Simulation summary

Q: What does r2SCAN give for polar orthorhombic (Pca21) Hf$_{0.5}$Zr$_{0.5}$O$_2$ with Lu on 6.25% of the cation sites and compensating vacancies on 1.56% of the O sites (biaxially strained (-2%) (001) film, single Hf$_{15}$Zr$_{15}$Lu$_2$O$_{63}$ SQS, coherent polarization reversal by exchange of the polar and nonpolar spacer layers) (remark: not checked against measurements)?
A: The switching barrier is 54.4 meV per formula unit, the energy of the reversed state relative to the start, with the dopants left in place is 19.9 meV per formula unit and the spontaneous polarization (half the charge switched along c) is 53.6 μC/cm².

Task: estimate the r2SCAN+rVV10 result for polar orthorhombic Hf$_{0.5}$Zr$_{0.5}$O$_2$ (Pca2₁) with N on 3.12% of anion sites, charge-compensated by vacancies on 1.56% of O sites (biaxially strained (-2%) (111) film, single Hf$_{16}$Zr$_{16}$O$_{61}$N$_2$ SQS, coherent polarization reversal by exchange of the polar and nonpolar spacer layers) (remark: not checked against measurements).
Answer: switching barrier 61.1 meV per formula unit, energy of the reversed state relative to the start, with the dopants left in place 40.0 meV per formula unit, spontaneous polarization (half the charge switched along c) 54.7 μC/cm² and spontaneous polarization (normal to the film) 32.6 μC/cm²

Task: estimate the PBEsol result for cation-codoped polar orthorhombic ZrO$_2$ containing Y (3.12% of cation sites) and V (3.12% of cation sites) (unstressed, one Zr$_{30}$YVO$_{64}$ SQS, uniform polarization inversion, SA-type oxygen displacement across the cation planes, Pbcm structure on the path) (remark: not checked against measurements).
Answer: switching barrier 127.7 meV per formula unit, energy of the reversed state relative to the start, with the dopants left in place -0.9 meV per formula unit and spontaneous polarization (half the charge switched along c) 70.6 μC/cm²

Task: estimate the PBEsol result for cation-codoped polar orthorhombic HfO$_2$ containing Si (3.12% of cation sites) and Sn (3.12% of cation sites) (unstressed, one Hf$_{30}$SiSnO$_{64}$ SQS, uniform polarization inversion, SA-type oxygen displacement across the cation planes, Pbcm structure on the path) (remark: not checked against measurements).
Answer: switching barrier 176.0 meV per formula unit, energy of the reversed state relative to the start, with the dopants left in place 1.7 meV per formula unit and spontaneous polarization (half the charge switched along c) 74.0 μC/cm²